Computed values

crystal; system; theory; remark; result
a-HfO2 (6.7 OH/nm²); "reaction O-H* + Hf(NMe2)4 → O-Hf(NMe2)3* + HNMe2 (Hf(NMe2)4 = tetrakis(dimethylamido)hafnium) at a full inhibitor layer of methanethiol (bound by MeSH + OH* → CH3S* + H2O; 3.3 per nm²), 1.19 nm² periodic slab model"; optB88-vdW//r2SCAN+rVV10; "not checked against measurements; one patch of a glass that a learned potential made"; "reaction energy (from the separated reactants to the adsorbed products) -1.85 eV; reaction energy (from the separated reactants to the separated products) -1.22 eV"
elementary step CHCCHCHCHCHO* + * → CHCCHCCHCHO* + H* on Ru(0001); -; rev-vdW-DF2; not checked against measurements; reaction energy (each species adsorbed separately) -0.34 eV
Ti(CH3)Cl3* ⟶ Ti(CH3)Cl2* + Cl* at the Al-terminated (110) facet of γ-phase TiAl; -; rev-vdW-DF2; this method puts whole depositions too far uphill; reaction energy (each species adsorbed separately) 0.48 eV
SiH4* + Br* → SiH3* + HBr* on the Si-terminated TiSi(210) surface (b < c < a); -; optB88-vdW//rev-vdW-DF2; not checked against measurements; reaction energy (each species adsorbed separately) 1.29 eV
Mo(PF2)(PF3)3* dissociation into Mo(PF3)3* and PF2* on Mo(110); -; r2SCAN+rVV10//rev-vdW-DF2; this method puts whole depositions too far uphill; reaction energy (each species adsorbed separately) -0.45 eV
Al–amidinate bond cleavage on Al/Ni-terminated NiAl(110) (Al(iPr-amd)(CH3)* → Al(CH3)* + iPr-amd*); iPr-amd: N,N'-diisopropylacetamidinate; r2SCAN+rVV10//rev-vdW-DF2; this method puts whole depositions too far uphill; reaction energy (each species adsorbed separately) 0.40 eV
a-SiO2 (4.1 OH/nm²); "reaction O-[C5H13O2Si]* + MoF6 → O-MoF5* + [C5H13O2Si]F at a full inhibitor layer of trimethoxy(propyl)silane (bound by Si(nPr)(OMe)3 + H* → SiC5H13O2* + CH4O; 2.8 per nm²), 1.45 nm² periodic slab model"; HSE06-D3(BJ)//r2SCAN+rVV10; "not checked against measurements; one patch of a glass that a learned potential made; the slab has a lower form"; "reaction energy (from the separated reactants to the adsorbed products) -0.04 eV; reaction energy (from the separated reactants to the separated products) 0.17 eV"
Cl-passivated Si(100)-2×1 with each dimer atom bonded to one Cl; reaction Cl* + AsH3 → AsH2* + HCl, 1.18 nm² periodic slab model; ωB97M-V//r2SCAN+rVV10 with a CCSD(T) cluster correction; "not checked against measurements; the gaseous product is hardly bound there"; reaction energy (from the separated reactants to the adsorbed products) 0.39 eV
Al(Me-amd)I* → Al(Me-amd)* + I* on the Al/Sc-terminated Al3Sc(111) surface; Me-amd: N,N'-dimethylacetamidinate; r2SCAN+rVV10//rev-vdW-DF2; this method puts whole depositions too far uphill; reaction energy (each species adsorbed separately) -0.04 eV
H-terminated Si0.5Ge0.5(100)-(2×1) surface with one H per dimer atom; "etch step (*Ge)2SiH2 + H(g) → (*Ge)SiH3 + *Ge• (H• breaking the Si-Ge back bond, from the Si side; once the site has reacted with 1 H2), initial Si site coordination: 2 H at 1.49/1.49 Å + 2 Ge at 2.38/2.38 Å, A_cell = 1.22 nm²"; HSE06-D3(BJ)//r2SCAN+rVV10 with a CCSD(T) cluster correction; "not checked against measurements; one random arrangement of the alloy"; reaction energy (from the separated reactants to the product) -1.19 eV
clean (100) surface of TiN; reaction Hf(MeCp)2Me(OMe) → Hf(MeCp)2(OMe)* + Me* (Hf(MeCp)2Me(OMe) = methoxo(methyl)bis(methylcyclopentadienyl)hafnium), 1.16 nm² periodic slab model; RPBE//r2SCAN+rVV10; not checked against measurements; reaction energy (from the separated reactants to the adsorbed products) 1.57 eV
bare Cu(111); "reaction [C5H7O2]* + Hf(OtBu)4 → OtBu* + [C5H7O2]Hf(OtBu)3* (Hf(OtBu)4 = tetrakis(tert-butoxo)hafnium) at a full inhibitor layer of acetylacetone (enol) (bound by Hacac → C5H7O2* + ½ H2; 2.7 per nm²), 1.48 nm² cell"; rev-vdW-DF2//r2SCAN+rVV10; "not checked against measurements; a product has no bond to the surface, and might desorb"; reaction energy (from the separated reactants to the adsorbed products) -1.42 eV